tungsten vanadium selenide WV₃Se₈ (#8), freestanding sheet, layer count 1; r2SCAN+rVV10; magnetic moment 0.2 μ_B/atom
AmI2 (P21/c); DFT (PBEsol); magnetic moment 2.3 μ_B/atom
FeCoNi4 (Pmm2), (110) surface, 8.0 Å film; DFT (r2SCAN); magnetic moment 1.3 μ_B/atom
Fe-Pt-Ni compound Fe₂PtNi (#119), (100)-oriented surface, film 5.5 angstroms in thickness; DFT (r2SCAN); magnetic moment 1.9 μ_B/atom
uranium ruthenium carbide U₂RuC₂ (#139), (001)-oriented surface, film 6.2 angstroms in thickness; DFT (PBEsol) (remark: doubtful); magnetic moment 0.4 μ_B/atom
Fe-Al compound Fe₂Al (#141), (110)-oriented surface, film 7.6 angstroms in thickness; hybrid DFT (HSE06); magnetic moment 1.9 μ_B/atom
O₃SiV (#15); r2SCAN+D3(BJ)-ATM (remark: not the ground state); magnetic moment 0.6 μ_B/atom
Gd-In compound GdIn (#166); DFT (r2SCAN); magnetic moment 3.7 μ_B/atom
Fe3Al2 (Fdd2), (100) surface, 8.6 Å film; hybrid DFT (HSE06) (remark: doubtful: the cells may differ in a second way, such as a distortion that only some of them made, so their differences needn't come from the stated change); magnetic moment 1.6 μ_B/atom
Rh2Ge, (100) film, about 11 Å thick, with Co for the outermost Rh; optB86b-vdW; magnetic moment 0.2 μ_B/atom
FePtPdNi (I-4m2); hybrid DFT (HSE06); magnetic moment 1.3 μ_B/atom
vanadium ruthenium gallium silicide V₂Ru₄GaSi (#131); DFT (r2SCAN); magnetic moment 0.1 μ_B/atom
Ti-Nb compound TiNb, thin (110)-oriented layer, around 14 angstroms thick, outermost niobium swapped out for iron; DFT (r2SCAN) (remark: doubtful); magnetic moment 0.2 μ_B/atom
iridium cobalt silicide Ir₃CoSi₂ (#26), (110)-oriented surface, film 10.4 angstroms in thickness; DFT (PBEsol); magnetic moment 0.2 μ_B/atom
Fe-Co-Pd compound FeCo₃Pd₃ (#44), (100)-oriented surface, film 4.0 angstroms in thickness; DFT-LDA; magnetic moment 1.4 μ_B/atom
rutile MoO₂(110) surface, film 13.1 angstroms in thickness; DFT (r2SCAN); magnetic moment 0.7 μ_B/atom
CrB-type BMn(001) surface, film 17.6 angstroms in thickness; DFT (PBEsol); magnetic moment 0.9 μ_B/atom
BCCo₅Ga (#44); DFT (PBEsol); magnetic moment 0.3 μ_B/atom
lanthanum chromium nitride La₃Cr₂N₆ (#139), (101)-oriented surface, film 3.7 angstroms in thickness; PBEsol+SOC (remark: doubtful); magnetic moment 0.3 μ_B/atom
iron oxide Fe₅O₈ (#12), (110)-oriented surface, film 14.3 angstroms in thickness; hybrid DFT (HSE06) (remark: doubtful: the run may have ended in a false, metastable or unconverged electronic or spin state); magnetic moment 1.4 μ_B/atom
scheelite ErO₄V(001) surface, film 11.0 angstroms in thickness; hybrid DFT (HSE06); magnetic moment 0.5 μ_B/atom
Mn-Au-Ag compound MnAu₂Ag (#119), (100)-oriented surface, film 4.0 angstroms in thickness; DFT-LDA; magnetic moment 1.1 μ_B/atom
copper vanadium oxide CuV₂O₆ (#2), (110)-oriented surface, film 6.4 angstroms in thickness; DFT (r2SCAN); magnetic moment 0.1 μ_B/atom
chromium nickel phosphide CrNiP (#62), (010)-oriented surface, film 7.0 angstroms in thickness; DFT (r2SCAN) (remark: not the ground state); magnetic moment 1.0 μ_B/atom
scandium iron silicide ScFeSi (#189); OFR2; magnetic moment 0.1 μ_B/atom
lanthanum vanadium nickel phosphide LaVNiP₂ (#119), (100)-oriented surface, film 7.6 angstroms in thickness; vdW-DF; magnetic moment 0.4 μ_B/atom
Rh-Ni compound RhNi₃ (#221), (111)-oriented surface, film 8.2 angstroms in thickness; DFT (r2SCAN); magnetic moment 0.9 μ_B/atom
Co-Ni-Cu compound CoNiCu₂ (#187), (112̄0)-oriented surface, film 6.2 angstroms in thickness; HISS (remark: doubtful: the cells may be in different spin or electronic states, so their differences needn't come from the stated change); magnetic moment 0.7 μ_B/atom
Co3Si (Cmcm), (001) surface, 10.9 Å film; hybrid DFT (HSE06) (remark: doubtful: the cells may be in different spin or electronic states, so their differences needn't come from the stated change); magnetic moment 1.2 μ_B/atom
Fe-Ir compound Fe₃Ir (#59), (100)-oriented surface, film 8.0 angstroms in thickness; HISS; magnetic moment 2.6 μ_B/atom
U4ReOsAl6 (P-3m1); mBEEF; magnetic moment 0.9 μ_B/atom
Ti5Co7 (P-3m1); DFT (r2SCAN) (remark: doubtful); magnetic moment 0.4 μ_B/atom